- Pd-Ni-Ag-Sn compound Pd₃Ni₃Ag₂Sn₄ in P2/m, #10: optB88-vdW electronic DOS in a window of about ±0.4 eV centered on the Fermi energy 0.388 states/eV per atom
- CeSeCl in P4/nmm, #129: PBEsol electronic DOS in a window of about ±0.4 eV centered on the Fermi energy 2.445 states/eV per atom, spin polarization near the Fermi level 87.11 %, highest spin moment of any atom 0.927 μB
- Pt₅Se₆Te₄ in P1̄, #2: rev-vdW-DF2 electronic DOS in a window of about ±0.4 eV centered on the Fermi energy 0.362 states/eV per atom
- Mn-Co-Al compound MnCo₂Al in P4/mmm, #123, neutral Co_Al, 32-atom cell: HSEsol (remark: doubtful: the cells may be in different spin or electronic states, so their differences needn't come from the stated change) electronic DOS in a window of about ±0.4 eV centered on the Fermi energy 0.298 states/eV per atom, spin polarization near the Fermi level -5.97 %, total magnetization of the cell 51.74 μB, highest spin moment of any atom 3.594 μB
- Zr-Ir-Pt compound ZrIr₂Pt in P4/mmm, #123, neutral Pt_Ir, 32-atom cell: r2SCAN+rVV10+SOC electronic DOS in a window of about ±0.4 eV centered on the Fermi energy 0.494 states/eV per atom
- Hf-Co-Al compound HfCo₃Al₂ in P3̄m1, #164, neutral V_Hf, 36-atom cell: BEEF-vdW electronic DOS in a window of about ±0.4 eV centered on the Fermi energy 0.653 states/eV per atom, total magnetization of the cell 0.002 μB, highest spin moment of any atom 0.003 μB
- A15 Nb₃Si, Bi_Si, 25% Bi: WC electronic DOS in a window of about ±0.4 eV centered on the Fermi energy 1.024 states/eV per atom
- Sc-In compound Sc₃In₅ in Cmmm, #65: HSEsol electronic DOS in a window of about ±0.4 eV centered on the Fermi energy 0.460 states/eV per atom